First-principles data

A surface Ni atom (bonded to 5 Si, and to I of the adsorbate; level with the adsorbate-free surface's top heavy atom) beside reacted SiH2I2 (split into SiH2 (on Ni and Si), I (on Ni) and I (on Si)) on clean NiSi(010) (Pnma setting, b the shortest axis) (adsorption density 0.89 nm⁻²) was studied in r2SCAN ΔSCF on r2SCAN+rVV10 geometries (remark: its lab check passed, but had no case like this; the thin slab distorts; the surface is metastable, as it has a lower form; its calibration, in a metal, may not carry over; other products may be lower), where its EB(Ni 2p3/2) (EF = 0, calibrated to one experimental line) equals 852.67 eV. Within r2SCAN ΔSCF on r2SCAN+rVV10 geometries, a surface Ni atom (bonded to 6 Al and 4 Ni, and to Cl of the adsorbate; 0.2 Å below the adsorbate-free surface's top heavy atom; one of 2 alike) beside reacted Cl2 (split into 2 × Cl (on Al and Ni)) on bare NiAl (110) substrate (adsorption density 1.08 nm⁻²) (remark: its lab check passed, but had no case like this; other products may be lower) is found to have an EB(Ni 2p3/2) (EF = 0, calibrated to one experimental line) of 852.48 eV, a Ni 2p3/2 CLS relative to the substrate component of -0.40 eV, an initial-state Ni 2p3/2 chemical shift referenced to the substrate signal of -0.31 eV and a final-state relaxation term in BE(Ni 2p3/2) − BE(substrate Ni 2p3/2) of -0.09 eV.